Relaxed structures from a DFT study of Ca on Sc's site in ScAl7N8 (Cm)

They can include metastable forms and reference structures, such as a clean host or a free molecule. Learned potentials proposed many of the starting structures, and made any amorphous part.

A periodic cell (Al28CaN32Sc3, charge +1, net moment 2 μB), relaxed in HSE06 with forces of up to 0.13 eV/Å left:
64
Lattice="-5.0116 6.3218 5.4805 5.0116 6.3218 -5.4805 -5.0257 6.3218 -5.484" pbc="T T T"
Al 0.056 11.043 -8.164
N -0.631 9.482 -7.414
Al -2.514 9.486 -7.329
Al -2.446 12.642 -7.303
N -0.524 12.642 -7.305
Al -2.518 15.801 -7.329
Al 0.023 6.322 -5.457
N 2.034 6.322 -5.466
Al -4.95 9.525 -5.481
N -3.019 9.479 -5.47
Sc -0.02 9.483 -5.486
N 2.042 9.491 -5.488
Sc -5.019 12.643 -5.488
N -2.957 12.643 -5.48
Al -4.952 15.764 -5.479
N -3.019 15.808 -5.47
N -0.554 7.815 -4.492
Al -2.45 7.869 -4.544
Al 2.479 7.94 -4.519
N -5.602 10.977 -4.507
Al -2.467 11.078 -4.538
N -0.584 11.152 -4.504
Al -2.468 14.209 -4.539
N -5.601 14.308 -4.507
N -5.657 8.144 -4.404
N -5.654 17.148 -4.409
Al 0.059 11.04 -2.762
N -3.065 4.728 -2.725
Al 0.023 4.767 -2.726
N 1.925 4.757 -2.71
Al -4.955 7.92 -2.678
N -3.065 7.914 -2.726
Al 0.023 7.876 -2.725
N 1.925 7.883 -2.709
Al -4.996 11.039 -2.744
N -3.093 11.037 -2.735
Al -4.996 14.247 -2.744
N -3.092 14.249 -2.735
N -0.681 12.644 -2.114
N -0.626 6.321 -1.923
N -5.647 9.481 -1.936
Al -2.58 12.643 -1.875
Al -2.436 3.157 -1.828
N -0.516 3.155 -1.819
Al -2.505 6.321 -1.839
Al -2.438 9.486 -1.827
N -0.518 9.488 -1.819
Al -7.441 12.644 -1.816
N -5.512 12.643 -1.832
Al -4.973 6.321 0.032
N -3.027 6.321 0.018
Sc -5.032 9.482 -0.007
N -2.971 9.474 -0.007
N -7.907 12.644 -0.005
Ca -0.121 12.645 -0.011
Al -2.461 4.728 0.94
Al -2.46 7.914 0.939
Al -7.463 11.096 0.936
N -5.596 7.813 0.976
Al -2.527 11.025 0.961
N -5.566 11.149 0.988
Al -4.952 7.924 2.717
N -3.062 4.753 2.756
N -3.062 7.891 2.755

A periodic cell (Al28CaN32Sc3, charge +3), relaxed in HSE06 with forces of up to 0.52 eV/Å left:
64
Lattice="-5.0116 6.3218 5.4805 5.0116 6.3218 -5.4805 -5.0257 6.3218 -5.484" pbc="T T T"
N -0.967 11.919 -9.567
N -1.008 13.187 -9.512
Al 0.072 11.116 -8.047
N -0.607 9.512 -7.451
Al -2.468 9.451 -7.391
Al -2.458 12.603 -7.218
N -0.517 12.596 -7.074
Ca -4.719 7.238 -5.788
Al -4.742 9.999 -5.763
Al -4.836 15.637 -5.66
N -3.015 9.428 -5.488
N 2.12 9.397 -5.464
Sc 0.028 9.492 -5.497
N -3.005 15.81 -5.508
N -3.054 12.6 -5.437
Al 2.251 7.763 -4.557
N -0.49 7.822 -4.493
Al -2.338 7.858 -4.497
N -5.589 10.96 -4.536
Al -2.414 11.082 -4.499
N -0.55 11.109 -4.469
Al -2.472 14.181 -4.545
N -5.608 14.491 -4.499
Al 0.018 4.773 -2.797
Al -4.947 11.006 -2.782
N -3.06 14.239 -2.752
Al -4.946 14.272 -2.752
N -3.074 4.714 -2.735
N 1.928 4.741 -2.709
Al 0.04 7.841 -2.723
N 1.938 7.828 -2.687
N -3.078 7.869 -2.74
N -3.065 11.009 -2.741
Al 0.042 11.097 -2.701
Al -4.95 7.767 -2.545
N -5.623 9.405 -2.052
N -5.538 12.632 -1.962
N -0.65 12.651 -1.986
N -0.603 6.285 -1.898
Al -7.494 9.457 -1.915
Al -7.42 12.595 -1.891
Al -2.513 12.622 -1.866
Al -2.429 3.12 -1.831
N -0.498 3.132 -1.848
Al -2.484 6.289 -1.825
Al -2.444 9.479 -1.833
N -0.526 9.461 -1.85
Sc -5.041 9.474 -0.078
Al -5.139 12.623 -0.08
N -3.238 12.615 -0.097
N -2.951 6.318 0.048
N -2.953 9.517 -0.005
N -7.768 12.648 -0.026
Al -4.913 6.292 0.142
Sc -0.103 6.415 0.072
Al -2.448 4.672 0.945
N -5.611 7.828 0.914
Al -7.465 11.087 0.922
Al -2.722 11.132 0.887
Al -2.474 7.966 0.954
N -5.579 11.111 0.951
Al -5.015 7.862 2.618
N -3.058 4.714 2.733
N -3.101 7.869 2.756

A periodic cell (Al28CaN32Sc3, charge +2, net moment 1 μB), relaxed in HSE06:
64
Lattice="-5.0116 6.3218 5.4805 5.0116 6.3218 -5.4805 -5.0257 6.3218 -5.484" pbc="T T T"
Al 0.082 11.059 -8.138
N -0.633 9.501 -7.44
Al -2.512 9.49 -7.333
Al -2.448 12.643 -7.296
N -0.518 12.643 -7.297
Al -0.004 6.321 -5.458
N 2.03 6.321 -5.469
Al -4.924 9.543 -5.498
N -3.005 9.48 -5.469
Sc -0.037 9.489 -5.494
N 2.026 9.488 -5.49
Sc -5.022 12.643 -5.475
N -2.957 12.643 -5.474
Al -4.924 15.743 -5.498
N -3.005 15.807 -5.469
N -0.549 7.822 -4.492
Al -2.442 7.872 -4.542
Al 2.435 7.939 -4.521
N -5.605 10.958 -4.512
Al -2.467 11.083 -4.53
N -0.582 11.157 -4.483
Al -2.467 14.204 -4.53
N -5.605 14.329 -4.512
N -5.667 8.156 -4.395
N -5.667 17.13 -4.395
Al -4.997 11.031 -2.751
Al 0.084 11.007 -2.77
Al -4.997 14.256 -2.751
N -3.052 4.732 -2.727
Al 0.026 4.771 -2.722
N 1.927 4.759 -2.708
Al -4.929 7.906 -2.657
N -3.052 7.911 -2.727
Al 0.026 7.872 -2.722
N 1.927 7.883 -2.707
N -3.098 11.033 -2.733
N -3.098 14.254 -2.733
N -0.702 12.643 -2.147
N -5.644 9.464 -1.96
N -0.612 6.321 -1.913
Al -7.524 9.475 -1.852
Al -2.643 12.643 -1.876
N -0.514 3.15 -1.812
Al -2.438 3.156 -1.824
Al -2.486 6.321 -1.835
Al -2.438 9.487 -1.824
N -0.514 9.493 -1.813
Al -7.436 12.643 -1.819
N -5.51 12.643 -1.84
Al -4.963 6.322 0.044
N -3.021 6.321 0.017
Sc -5.049 9.476 -0.014
N -2.986 9.477 -0.009
N -7.925 12.643 -0.004
Ca -0.12 12.643 -0.025
Al -2.465 4.723 0.932
Al -2.465 7.92 0.932
Al -7.454 11.093 0.939
N -5.593 7.808 0.997
Al -2.577 11.026 0.96
N -5.561 11.142 0.989
Al -4.927 7.958 2.711
N -3.052 4.752 2.756
N -3.052 7.891 2.755

A periodic cell (Al28CaN32Sc3, charge -1), relaxed in DD-RSH-CAM:
64
Lattice="-5.0116 6.3218 5.4805 5.0116 6.3218 -5.4805 -5.0257 6.3218 -5.484" pbc="T T T"
Al 0.009 11.021 -8.218
N -0.64 9.459 -7.393
Al -2.523 9.473 -7.319
Al -2.436 12.644 -7.309
N -0.526 12.643 -7.311
N 1.976 6.321 -5.465
N -3.044 9.479 -5.463
Sc 0.004 9.474 -5.484
N 2.056 9.494 -5.49
Sc -5.015 12.643 -5.492
N -2.949 12.643 -5.482
N -3.043 15.808 -5.463
Al 0 6.322 -5.447
Al -5.009 9.485 -5.434
Al -5.008 15.801 -5.433
N -0.558 7.827 -4.476
Al -2.444 7.88 -4.539
Al 2.554 7.927 -4.527
N -5.609 11.004 -4.502
Al -2.465 11.073 -4.541
N -0.586 11.138 -4.529
Al -2.465 14.214 -4.541
N -5.609 14.283 -4.502
N -5.654 8.1 -4.429
N -5.654 17.187 -4.429
Al 0.013 11.096 -2.756
N -3.081 4.728 -2.726
Al 0.031 4.757 -2.723
N 1.931 4.754 -2.702
Al -5.002 7.944 -2.737
N -3.081 7.916 -2.726
Al 0.031 7.886 -2.723
N 1.931 7.89 -2.703
Al -4.992 11.043 -2.745
N -3.092 11.033 -2.737
Al -4.992 14.244 -2.744
N -3.092 14.252 -2.737
N -0.686 12.643 -2.077
N -0.633 6.321 -1.932
N -5.65 9.506 -1.913
Al -2.516 12.643 -1.861
Al -2.437 3.161 -1.829
N -0.523 3.156 -1.822
Al -2.519 6.322 -1.845
Al -7.534 9.492 -1.839
Al -2.435 9.482 -1.828
N -0.521 9.487 -1.822
Al -7.428 12.643 -1.822
N -5.512 12.643 -1.844
Al -4.995 6.322 0.02
N -3.042 6.321 0.012
Sc -5.007 9.491 -0.003
N -2.955 9.471 -0.01
N -7.795 12.644 -0.005
Al -2.463 4.73 0.939
Al -2.463 7.912 0.94
Al -7.456 11.085 0.942
N -5.597 7.827 0.952
Al -2.458 11.038 0.954
N -5.569 11.137 1.004
Al -4.999 7.869 2.724
N -3.077 4.759 2.75
N -3.077 7.883 2.751
Ca -5 6.322 5.467

A periodic cell (Al28CaN32Sc3, net moment 1 μB), relaxed in DD-RSH-CAM:
64
Lattice="-5.0116 6.3218 5.4805 5.0116 6.3218 -5.4805 -5.0257 6.3218 -5.484" pbc="T T T"
Al 0.021 11.038 -8.224
N -0.632 9.475 -7.396
Al -2.509 9.49 -7.309
Al -2.433 12.643 -7.304
N -0.522 12.643 -7.297
N 1.999 6.321 -5.47
N -3.031 9.483 -5.458
Sc -0.003 9.479 -5.484
N 2.053 9.494 -5.481
Sc -5.012 12.643 -5.488
N -2.946 12.643 -5.475
N -3.031 15.803 -5.458
Al 0.005 6.321 -5.436
Al -4.993 9.485 -5.424
Al -4.993 15.801 -5.424
N -0.556 7.828 -4.477
Al -2.45 7.874 -4.538
Al 2.565 7.933 -4.521
N -5.604 10.997 -4.499
Al -2.474 11.073 -4.537
N -0.588 11.153 -4.492
Al -2.474 14.213 -4.537
N -5.604 14.29 -4.499
N -5.631 8.067 -4.45
N -5.631 17.219 -4.45
Al 0.068 10.998 -2.777
N -3.073 4.727 -2.724
Al 0.037 4.77 -2.721
N 1.937 4.755 -2.707
Al -4.99 7.927 -2.744
N -3.073 7.916 -2.724
Al 0.037 7.873 -2.721
N 1.937 7.888 -2.707
Al -5.001 11.028 -2.744
N -3.098 11.031 -2.733
Al -5.001 14.258 -2.744
N -3.098 14.255 -2.733
N -0.726 12.643 -2.195
N -0.631 6.321 -1.925
N -5.643 9.489 -1.915
Al -2.653 12.643 -1.861
Al -2.442 3.168 -1.821
N -0.52 3.158 -1.811
Al -2.516 6.321 -1.845
Al -7.52 9.475 -1.829
Al -2.442 9.475 -1.821
N -0.52 9.485 -1.811
Al -7.406 12.643 -1.814
N -5.494 12.643 -1.836
Ca -0.029 12.643 -0.102
Al -4.981 6.321 0.023
N -3.036 6.321 0.019
Sc -5.014 9.486 -0.004
N -2.959 9.471 -0.001
N -7.835 12.643 -0.011
Al -2.453 4.731 0.938
Al -2.453 7.912 0.938
Al -7.462 11.091 0.943
N -5.599 7.811 0.988
Al -2.447 11.032 0.959
N -5.568 11.137 1.003
Al -4.944 7.967 2.703
N -3.063 4.754 2.764
N -3.063 7.888 2.764

A periodic cell (Al28CaN32Sc3, charge +1, net moment 2 μB), relaxed in DD-RSH-CAM:
64
Lattice="-5.0116 6.3218 5.4805 5.0116 6.3218 -5.4805 -5.0257 6.3218 -5.484" pbc="T T T"
Al 0.03 11.024 -8.229
N -0.63 9.471 -7.407
Al -2.5 9.481 -7.33
Al -2.441 12.631 -7.298
N -0.522 12.628 -7.298
Al -2.524 15.793 -7.311
N -2.864 6.333 -5.488
N 2.017 6.325 -5.469
Ca 4.942 6.398 -5.54
N -3.02 9.475 -5.465
Sc -0.025 9.492 -5.491
N 2.037 9.489 -5.48
Al -4.937 9.555 -5.494
Sc -5.023 12.647 -5.483
N -2.957 12.637 -5.474
N -3.028 15.804 -5.462
Al -0.002 6.316 -5.446
Al -4.989 15.81 -5.429
N -0.539 7.825 -4.483
Al -2.427 7.87 -4.537
Al 2.429 7.929 -4.516
N -5.609 10.966 -4.504
Al -2.47 11.079 -4.53
N -0.59 11.159 -4.478
Al -2.475 14.212 -4.543
N -5.606 14.299 -4.502
N -5.618 17.25 -4.467
N -5.681 8.18 -4.379
Al 0.072 10.998 -2.761
N -3.069 4.718 -2.725
N 1.939 4.749 -2.713
Al 0.039 4.768 -2.737
N -3.063 7.902 -2.726
Al 0.024 7.869 -2.711
N 1.926 7.879 -2.698
Al -4.997 11.026 -2.747
N -3.098 11.03 -2.731
N -3.094 14.247 -2.737
Al -4.999 14.252 -2.748
Al -4.945 7.897 -2.648
N -0.71 12.642 -2.168
N -0.623 6.309 -1.923
N -5.65 9.465 -1.949
Al -2.642 12.641 -1.865
N -0.518 3.145 -1.814
Al -2.449 3.157 -1.824
Al -2.503 6.301 -1.841
Al -2.434 9.477 -1.819
N -0.52 9.479 -1.811
Al -7.419 12.641 -1.814
N -5.5 12.633 -1.837
Al -4.977 6.316 0.034
N -3.032 6.316 0.016
Sc -5.027 9.489 -0.007
N -2.969 9.472 -0.006
Al -2.466 4.727 0.94
Al -2.455 7.912 0.933
Al -7.477 11.092 0.938
N -5.598 7.813 0.979
Al -2.446 11.024 0.956
N -5.58 11.14 0.993
Al -4.937 7.956 2.69
N -3.059 4.75 2.764
N -3.06 7.883 2.758

A periodic cell (Al28CaN32Sc3, charge +3), relaxed in DD-RSH-CAM with forces of up to 0.12 eV/Å left:
64
Lattice="-5.0116 6.3218 5.4805 5.0116 6.3218 -5.4805 -5.0257 6.3218 -5.484" pbc="T T T"
N -0.974 11.936 -9.555
N -1.004 13.184 -9.514
Al 0.071 11.125 -8.047
N -0.608 9.519 -7.461
Al -2.469 9.454 -7.394
Al -2.459 12.608 -7.217
N -0.513 12.6 -7.071
Ca -4.72 7.222 -5.79
Al -4.744 9.985 -5.76
Al -4.828 15.621 -5.669
N -3.015 9.432 -5.49
N 2.115 9.392 -5.464
Sc 0.024 9.495 -5.502
N -3.003 15.804 -5.51
N -3.047 12.607 -5.434
Al 2.252 7.759 -4.555
N -0.49 7.825 -4.497
Al -2.336 7.856 -4.5
N -5.59 10.948 -4.537
Al -2.416 11.09 -4.494
N -0.554 11.112 -4.469
Al -2.463 14.182 -4.536
N -5.604 14.482 -4.507
Al 0.015 4.78 -2.793
Al -4.948 11.001 -2.784
Al -4.948 14.275 -2.757
N -3.076 4.72 -2.734
N 1.921 4.744 -2.706
Al 0.037 7.842 -2.729
N 1.932 7.831 -2.689
N -3.077 7.868 -2.741
N -3.068 11.007 -2.739
Al 0.041 11.097 -2.704
N -3.063 14.24 -2.748
Al -4.948 7.764 -2.547
N -5.624 9.4 -2.053
N -5.538 12.631 -1.961
N -0.656 12.65 -1.996
N -0.607 6.291 -1.901
Al -7.494 9.457 -1.919
Al -7.415 12.598 -1.89
Al -2.518 12.622 -1.867
Al -2.431 3.121 -1.829
N -0.501 3.135 -1.847
Al -2.483 6.293 -1.821
Al -2.441 9.48 -1.83
N -0.525 9.46 -1.85
Sc -5.041 9.471 -0.077
Al -5.139 12.624 -0.077
N -3.239 12.615 -0.093
N -2.952 9.524 -0.001
N -7.76 12.645 -0.024
Al -4.918 6.293 0.143
N -2.952 6.315 0.052
Sc -0.097 6.403 0.067
Al -2.45 4.666 0.945
N -5.606 7.827 0.92
Al -2.47 7.969 0.95
Al -7.462 11.083 0.921
Al -2.721 11.138 0.893
N -5.578 11.11 0.954
Al -5.013 7.861 2.622
N -3.057 4.716 2.734
N -3.098 7.872 2.754

A periodic cell (Al28CaN32Sc3, charge +2, net moment 1 μB), relaxed in DD-RSH-CAM:
64
Lattice="-5.0116 6.3218 5.4805 5.0116 6.3218 -5.4805 -5.0257 6.3218 -5.484" pbc="T T T"
Al 0.08 11.057 -8.137
N -0.633 9.5 -7.44
Al -2.511 9.488 -7.329
Al -2.45 12.643 -7.3
N -0.521 12.643 -7.3
Al 0.002 6.321 -5.457
N 2.04 6.322 -5.471
Al -4.929 9.548 -5.498
N -3.01 9.478 -5.468
Sc -0.038 9.488 -5.495
N 2.026 9.486 -5.483
Sc -5.023 12.643 -5.473
N -2.957 12.643 -5.478
Al -4.928 15.739 -5.498
N -3.01 15.809 -5.468
N -0.547 7.819 -4.493
Al -2.439 7.869 -4.542
Al 2.437 7.937 -4.52
N -5.607 10.958 -4.509
Al -2.47 11.083 -4.533
N -0.586 11.157 -4.485
Al -2.47 14.204 -4.533
N -5.608 14.329 -4.509
N -5.667 8.153 -4.399
N -5.667 17.133 -4.399
Al -4.995 11.029 -2.752
Al 0.082 11.004 -2.775
Al -4.995 14.257 -2.752
N -3.055 4.731 -2.726
Al 0.025 4.776 -2.725
N 1.926 4.755 -2.709
Al -4.932 7.908 -2.657
N -3.055 7.912 -2.726
Al 0.025 7.867 -2.725
N 1.926 7.888 -2.709
N -3.095 11.035 -2.732
N -3.095 14.252 -2.732
N -0.697 12.643 -2.145
N -5.645 9.465 -1.959
N -0.616 6.322 -1.913
Al -2.634 12.643 -1.878
Al -2.439 3.156 -1.82
N -0.516 3.153 -1.814
Al -2.488 6.321 -1.837
Al -7.523 9.477 -1.849
Al -2.439 9.487 -1.82
N -0.516 9.49 -1.814
Al -7.43 12.643 -1.819
N -5.505 12.643 -1.839
Al -4.967 6.322 0.046
N -3.025 6.321 0.014
Sc -5.049 9.476 -0.014
N -2.986 9.478 -0.003
N -7.914 12.643 -0.006
Ca -0.112 12.643 -0.022
Al -2.464 4.726 0.933
Al -2.464 7.916 0.933
Al -7.451 11.096 0.939
N -5.597 7.808 0.996
Al -2.574 11.028 0.961
N -5.559 11.145 0.988
Al -4.93 7.961 2.706
N -3.054 4.751 2.757
N -3.054 7.892 2.757
